Formula; Case; Functional; Remark; Direct multiphonon-emission cross section for valence-band hole capture at 300 K, q = +1 [cm²]
cubic Sc2O3; missing Sc atom, Sc site type: 6 × O at mean 2.12 Å, spin polarization 1 μB at q = +2 and 0 μB at q = +1; DD-r²SCAN + one-dimensional multiphonon theory with HSE06 coupling; "the same atoms are lower as another defect; the spin is unsure; may be a broken-symmetry spin state; such values missed their lab check badly, and real capture can be far faster"; 1.7e-17